An O atom (bonded to 2 In and 1 Ga; to 1 In and 2 Ga without the defect; 3.38 Å from the defect) at interstitial H (charge -1; as a hydroxyl; nearest metals Ga at 2.3 Å, In at 2.4 Å, Ga at 2.4 Å, Ga at 2.6 Å and In at 3.0 Å) in a-InGaZnO<sub>4</sub> was studied in HSE06 on r2SCAN geometries (remark: such values missed their lab check; a learned potential made the glass; metals trap two of the electrons, and in HSE06 such forms are almost never as stable as charge +1; includes a lasting rearrangement of the glass; the sign means little, as η is near 1), where its oxygen-17 quadrupolar coupling C_Q equals 5.44 MHz.